| Compound | System | Theory | Remark | Result |
|---|---|---|---|---|
| initially clean Al(111) after adsorption of 1.2 S atoms per nm² | reaction H2S(g) → S(surface) + H2(g), surface area of 0.83 nm² per cell | RPBE//r2SCAN+rVV10 | r2SCAN+rVV10 missed its lab check | mean reaction energy (from zero up to this coverage) -1.44 eV |
| initially clean Ir(111) after adsorption of 1.3 Cl atoms per nm² | reaction 1/2 Cl2(g) → Cl(surface), surface area of 0.76 nm² per cell | rev-vdW-DF2//r2SCAN+rVV10 | r2SCAN+rVV10 missed its lab check | mean reaction energy (from zero up to this coverage) -1.78 eV |
| initially clean Cu(110) after adsorption of 5.6 O atoms per nm² | reaction 1/2 O2(g) → O(surface), surface area of 0.72 nm² per cell | rev-vdW-DF2//r2SCAN+rVV10 | r2SCAN+rVV10 missed its lab check; a rebuilt layer, which a real surface needn't reach | mean reaction energy (from zero up to this coverage) -1.96 eV; mean reaction energy (from 2.8 per nm² up to this coverage) -2.09 eV |
| β-Si3N4(0001) with 6.0 NH2 and 6.0 NH per nm², after replacing 4.0 NH2 per nm² by F | reaction NH2(surface) + 1/2 F2(g) → F(surface) + 1/2 N2(g) + H2(g), 1.50 nm² cell | HSE06//r2SCAN+rVV10 | not checked against measurements | mean reaction energy (from zero up to this coverage) -2.86 eV |